DFT results

formula  symmetry  theory  remark  result
monoclinic Ca-Pt-Zn compound Ca2PtZn2  #15  r²SCAN  -  Fermi-level density of states 0.40 per eV per atom
hexagonal lanthanum manganese iron sulfide La3MnFeS7  #173  r²SCAN  -  MFA critical temperature Tc 420 K; Weiss constant θ -304 K; magnon bandwidth W 45 meV; spin-wave velocity along the fastest direction 12 km s⁻¹; smallest spin wave velocity 8.1 km s⁻¹
triclinic PS5Cl  #1  r2SCAN with spin–orbit coupling  -  spin-splitting energy ΔE (VB) 0.00 meV; conduction-band spin splitting 7 meV
monoclinic V3(PO4)2  #14  r2SCAN+U  -  bulk modulus K 66 GPa
tetragonal La-Y-Cu compound LaYCu  #107  r²SCAN  metallic, and in good metals electrons carry most of the heat  B/G ratio 2.14; longitudinal sound velocity vL 3.57 km s⁻¹; transverse elastic wave velocity vt 1.92 km s⁻¹; mean sound velocity vm 2.14 km s⁻¹; Debye temperature TD 212 K; minimum lattice thermal conductivity κ_min 0.45 W/m·K
orthorhombic yttrium rhodium iridium boride Y2RhIr4B4  #69  r²SCAN  -  second-order elastic constant C44 90.5 GPa; second-order elastic constant C55 116 GPa; second-order elastic constant C66 106 GPa
BaNi2P2  I4/mmm  r²SCAN  metallic, and in good metals electrons carry most of the heat  electronic part of the thermal conductivity at 300 K derived from the electrical resistivity via the W–F law 22 W/m·K; B/G ratio 1.99; longitudinal sound velocity vL 4.85 km s⁻¹; transverse elastic wave velocity vt 2.66 km s⁻¹; mean sound velocity vm 2.97 km s⁻¹; Debye temperature TD 335 K; minimum lattice thermal conductivity κ_min 0.81 W/m·K
triclinic potassium cobalt oxide K5Co2O4  #2  r²SCAN  -  Weiss constant θ -356 K